DFT results

- ordered Sn0.25Ge0.5Si0.25O2 in #65, neutral Ge vacancy, 24-atom cell, μi = μi(pure element): AM05 (remark: doubtful: it includes the strain energy of another functional's geometry) E_form 10.8 eV
- CoCuAl2 in #225, neutral Al on the Co site, 32-atom supercell: BEEF-vdW density of states within about 0.4 eV of the Fermi energy 0.421 states/eV per atom
- RuRh3 in #194, (10-10) surface, 9.3 Å thick film: PBEsol vacuum work function 5.2 eV
- Sr2MgRh4Ge3 in P-4m2: optB86b-vdW density of states within about 0.4 eV of the Fermi energy 0.437 states/eV per atom
- half-Heusler ZrIrAs, (110) surface, 17.2 Å thick film: mTASK VBM depth below vacuum 3.2 eV
- Co2ZrSi2 in #139, Zr-site W, 1-in-5 replacement: optB88-vdW (remark: doubtful: it includes the strain energy of another functional's geometry) substitution energy 3.3 eV
- ordered Hf0.25Zr1.75Au2In in #38: r2SCAN+rVV10 atomic volume 20 A^3/atom
- Fe3Co8NiPd in #8: SevenNet-0 (machine-learned potential) shear sound speed (polycrystalline) 2.670 km s⁻¹, Debye temperature derived from elastic moduli 397.3 K
- Zr6FeAs2 in #189, As-site Sn, 1-in-6 replacement: r2SCAN density of states within about 0.4 eV of the Fermi energy 0.895 states/eV per atom
- CaAu2Al in Pnma, (100) surface, 11.2 Å film: r2SCAN vacuum work function 4.2 eV
- ScZr2Au6 in #12, (010) surface, 15.3 Å thick film: HSE06 density of states within about 0.2 eV of the Fermi energy 0.332 states/eV per atom
- Pt3Sn2 in #63, Sn-site Cd (7-fold site), 1-in-12 replacement: HSE06 density of states within about 0.4 eV of the Fermi energy 0.312 states/eV per atom
- NaPS3 in #11, S-site As (site 3 of 5), 1-in-24 replacement: rMS-RPBEl total spin magnetic moment of the cell 1 μ_B, maximum site-projected spin moment 0.377 μ_B
- CrNiP in #62: PBEsol+DMFT (remark: not the ground state) max. long-lived d moment (PM state) 1.526 μ_B, largest instantaneous d-shell magnetic moment 2.462 μ_B, quasiparticle mass enhancement 2.817
- Be17Zr2 in #166, Zr-site Na, 1-in-4 replacement: vdW-DF3-opt1 (remark: doubtful: it includes the strain energy of another functional's geometry) substitution energy 3.8 eV
- Ca2AlGeP in #2, Al-site In, 1-in-6 replacement: r2SCAN+SOC (remark: doubtful: it includes the strain energy of another functional's geometry) substitution energy 0.5 eV